Calculated properties

When Mg4CuAu5 (space group P4/mmm, #123) is calculated with DFT (r2SCAN), the interband ε2 at 0.5 eV is 82, the interband ε2 at 0.75 eV is 35, the interband ε2 at 1 eV is 29, the interband ε2 at 1.25 eV is 27, the interband ε2 at 1.5 eV is 24 and the interband ε2 at 2 eV is 9.8. When Mg2Rh12B7 (space group P-6, #174) is calculated with DFT (r2SCAN), the interband ε2 at 0.5 eV is 80, the interband ε2 at 0.75 eV is 59, the interband ε2 at 1 eV is 48, the interband ε2 at 1.25 eV is 43, the interband ε2 at 1.5 eV is 34 and the interband ε2 at 2 eV is 26. When NiRuGe2 (space group Pmc21) is calculated with DFT (r2SCAN), the interband ε2 at 3 eV is 17 and the interband ε2 at 5 eV is 13. We ran DFT (r2SCAN) on Cu2Ag2Au5 (space group C2/m, #12) and found that its interband ε2 at 0.5 eV is 83, its interband ε2 at 0.75 eV is 33, its interband ε2 at 1 eV is 12, its interband ε2 at 1.25 eV is 7.4, its interband ε2 at 1.5 eV is 5.6 and its interband ε2 at 2 eV is 6.5. We ran DFT (r2SCAN) on half-Heusler MgCuSb (space group F-43m, #216) and found that its interband ε2 at 0.5 eV is 3.7, its interband ε2 at 0.75 eV is 0.84, its interband ε2 at 1 eV is 0.40, its interband ε2 at 1.25 eV is 1.7, its interband ε2 at 1.5 eV is 2.9 and its interband ε2 at 2 eV is 8.9. When VNiAs2 (space group Pnma, #62) is calculated with DFT (r2SCAN), the interband ε2 at 3 eV is 19 and the interband ε2 at 5 eV is 13. We ran DFT (r2SCAN) on MgZrIn2 (space group I4/mmm, #139) and found that its interband ε2 at 0.5 eV is 27, its interband ε2 at 0.75 eV is 25, its interband ε2 at 1 eV is 30, its interband ε2 at 1.25 eV is 27, its interband ε2 at 1.5 eV is 22 and its interband ε2 at 2 eV is 23. When Y2Au3Al4Ge (space group P-4m2, #115) is calculated with DFT (r2SCAN), the interband ε2 at 3 eV is 15 and the interband ε2 at 5 eV is 7.0. When Sc2Pt4GaAl (space group P4/mmm) is calculated with DFT (r2SCAN), the interband ε2 at 0.5 eV is 58, the interband ε2 at 0.75 eV is 52, the interband ε2 at 1 eV is 51, the interband ε2 at 1.25 eV is 23, the interband ε2 at 1.5 eV is 11 and the interband ε2 at 2 eV is 4.8. We ran DFT (r2SCAN) on Pt4Cu3Ge (space group I4/mmm, #139) and found that its interband ε2 at 0.5 eV is 23, its interband ε2 at 0.75 eV is 20, its interband ε2 at 1 eV is 22, its interband ε2 at 1.25 eV is 21, its interband ε2 at 1.5 eV is 19 and its interband ε2 at 2 eV is 21. We ran DFT (r2SCAN) on WAl (space group P4/nmm, #129) and found that its interband ε2 at 3 eV is 22 and its interband ε2 at 5 eV is 22. When B2 GdAu is calculated with DFT (r2SCAN), the interband ε2 at 0.5 eV is 27, the interband ε2 at 0.75 eV is 41, the interband ε2 at 1 eV is 42, the interband ε2 at 1.25 eV is 23, the interband ε2 at 1.5 eV is 15 and the interband ε2 at 2 eV is 9.9. We ran DFT (r2SCAN) on La5Ni2Ge (space group I4/mcm, #140) and found that its interband ε2 at 3 eV is 12 and its interband ε2 at 5 eV is 5.8. We ran DFT (r2SCAN) on NbCo (space group Cmcm) and found that its interband ε2 at 3 eV is 26 and its interband ε2 at 5 eV is 11. We ran r2SCAN+rVV10 on SnSbSe3 (space group R3m, #160) and found that its interband ε2 at 0.5 eV is 6.3, its interband ε2 at 0.75 eV is 31, its interband ε2 at 1 eV is 14, its interband ε2 at 1.25 eV is 4.6, its interband ε2 at 1.5 eV is 4.0 and its interband ε2 at 2 eV is 22. When SrPd3B (space group Pm-3m, #221) is calculated with DFT (r2SCAN), the interband ε2 at 3 eV is 5.9 and the interband ε2 at 5 eV is 3.7.